DFT results

According to r²SCAN+rVV10, manganese cluster containing 5 atoms, supported on aluminum(111) (before reaction with the surface) (remark: this method missed its lab check; rests on an intact structure that is metastable against reacting with the surface) has an energy change on going from the flat-lying to the heaped or upright form of 0.50 eV.
At the rev-vdW-DF2 level, a 5-atom Ir cluster on fluorinated α-Al2O3(0001), with 15.3 bridging F per nm² (unreacted with the surface) (remark: the same calculation in r2SCAN+rVV10 missed its lab check; the flat form isn't level) shows an energy change on going from the flat-lying to the heaped or upright form of 0.01 eV.
According to RPBE, a 6-atom Mn cluster on bare C54-TiSi2(001) (unreacted with the surface) (remark: the same calculation in r2SCAN+rVV10 missed its lab check; rests on an intact structure that is metastable against reacting with the surface; the thin slab distorts; the surface is metastable, as it has a lower form) has an energy change on going from the flat-lying to the heaped or upright form of 0.24 eV.
At the r²SCAN+rVV10 level, Ti_5 cluster on the clean m-HfO₂(1̄11) surface (before reaction with the surface) (remark: this method missed its lab check; the flat form isn't level) shows an energy change on going from the flat-lying to the heaped or upright form of 0.06 eV.
At the r²SCAN+rVV10 level, a 4-atom Nb cluster on bare TaC(100) (unreacted with the surface) (remark: this method missed its lab check; the program warned about an electronic state) shows an energy change on going from the flat-lying to the heaped or upright form of 3.24 eV.
At the r²SCAN+rVV10 level, Pd5 cluster adsorbed on clean ZrN(100) (before reaction with the surface) (remark: this method missed its lab check; the program warned about an electronic state) shows an energy change on going from the flat-lying to the heaped or upright form of -0.43 eV.
At the r²SCAN+rVV10 level, a 6-atom Sb cluster on bare RuO2(110) (unreacted with the surface) (remark: this method missed its lab check; a larger cell may hold a lower, longer shape; the slab's magnetism may be an artefact) shows an energy change on going from the flat-lying to the heaped or upright form of 1.02 eV.
At the r²SCAN+rVV10 level, a 2-atom Nb cluster on bare GaAs(110) (unreacted with the surface) (remark: this method missed its lab check; an atom lies within the surface; rests on an intact structure that is metastable against reacting with the surface) shows an energy change on going from the flat-lying to the heaped or upright form of -0.27 eV.
At the PBEsol level, a 2-atom Pt cluster on bare TiC(100) (unreacted with the surface) (remark: the same calculation in r2SCAN+rVV10 missed its lab check) shows an energy change on going from the flat-lying to the heaped or upright form of 2.49 eV.
At the HSE06+D3(BJ)//r²SCAN+rVV10 level, an adsorbed Mg6 cluster on an α-cristobalite SiO₂(101) slab with areal densities of 2.4 nm⁻² for OSi(CH3)3 and 2.4 nm⁻² for OH (before reaction with the surface) (remark: the same calculation in r2SCAN+rVV10 missed its lab check; may include a change of the surface itself; an atom lies within the surface; rests on an intact structure that is metastable against reacting with the surface; the flat form isn't level) shows an energy change on going from the flat-lying to the heaped or upright form of -0.80 eV.
At the PBEsol level, a supported Bi_5 cluster on a single layer of WS₂ (before reaction with the surface) (remark: the same calculation in r2SCAN+rVV10 missed its lab check) shows an energy change on going from the flat-lying to the heaped or upright form of -1.18 eV.
At the PBEsol level, Mg_6 cluster on Si(100)-(2×1) with H on both dimer atoms, one apiece (before reaction with the surface) (remark: the same calculation in r2SCAN+rVV10 missed its lab check; a lower flat form between the capping groups may have been missed; a larger cell may hold a lower, longer shape; rests on an intact structure that is metastable against reacting with the surface) shows an energy change on going from the flat-lying to the heaped or upright form of -0.79 eV.
According to r²SCAN+rVV10, a 6-atom tin cluster supported on bare β-Si₃N₄(0001) (before reaction with the surface) (remark: this method missed its lab check; the surface is metastable, as it has a lower form) has an energy change on going from the flat-lying to the heaped or upright form of 1.70 eV.
At the HSE06+D3(BJ)//r²SCAN+rVV10 level, Nb4 cluster adsorbed on clean AlN(101̄0) (before reaction with the surface) (remark: the same calculation in r2SCAN+rVV10 missed its lab check; the flat form isn't level) shows an energy change on going from the flat-lying to the heaped or upright form of 1.30 eV.
At the rev-vdW-DF2 level, a 5-atom Fe cluster on monolayer h-BN (unreacted with the surface) (remark: the same calculation in r2SCAN+rVV10 missed its lab check) shows an energy change on going from the flat-lying to the heaped or upright form of -1.20 eV.
According to r²SCAN+rVV10, zinc cluster containing 5 atoms, supported on copper(100) (before reaction with the surface) (remark: this method missed its lab check; a larger cell may hold a lower, longer shape) has an energy change on going from the flat-lying to the heaped or upright form of 0.69 eV.
At the r²SCAN+rVV10 level, a 6-atom Sn cluster on bare Ge(100), with buckled dimers (p(2×2)) (unreacted with the surface) (remark: this method missed its lab check; may include a change of the surface itself; a larger cell may hold a lower, longer shape; rests on an intact structure that is metastable against reacting with the surface; the flat form isn't level) shows an energy change on going from the flat-lying to the heaped or upright form of 0.43 eV.
According to PBEsol, 6-atom Re cluster on a free-standing MoS₂ monolayer with 1/16 of the top-layer S atoms removed (before reaction with the surface) (remark: the same calculation in r2SCAN+rVV10 missed its lab check; the flat form isn't level) has an energy change on going from the flat-lying to the heaped or upright form of -1.83 eV.
At the PBEsol level, tin cluster containing 5 atoms, supported on silver(111) (before reaction with the surface) (remark: the same calculation in r2SCAN+rVV10 missed its lab check) shows an energy change on going from the flat-lying to the heaped or upright form of 0.78 eV.
At the PBEsol level, a 3-atom In cluster on TiN(111), with a full layer of NH in the places of the next N (unreacted with the surface) (remark: the same calculation in r2SCAN+rVV10 missed its lab check; an idealized termination) shows an energy change on going from the flat-lying to the heaped or upright form of 0.20 eV.
At the rev-vdW-DF2 level, a supported In_6 cluster on a single layer of MoTe₂ (before reaction with the surface) (remark: the same calculation in r2SCAN+rVV10 missed its lab check) shows an energy change on going from the flat-lying to the heaped or upright form of 0.02 eV.
According to r²SCAN+rVV10, Fe6 cluster adsorbed on clean NiAl(110) (before reaction with the surface) (remark: this method missed its lab check) has an energy change on going from the flat-lying to the heaped or upright form of 0.03 eV.
At the r²SCAN+rVV10 level, a 4-atom Mg nanocluster on the clean (101̄0) face of wurtzite-type ZnO (before reaction with the surface) (remark: this method missed its lab check; rests on an intact structure that is metastable against reacting with the surface; the flat form isn't level) shows an energy change on going from the flat-lying to the heaped or upright form of 0.17 eV.
According to rev-vdW-DF2, Au5 cluster adsorbed on clean InP(110) (before reaction with the surface) (remark: the same calculation in r2SCAN+rVV10 missed its lab check; may include a change of the surface itself; rests on an intact structure that is metastable against reacting with the surface; the flat form isn't level) has an energy change on going from the flat-lying to the heaped or upright form of 0.61 eV.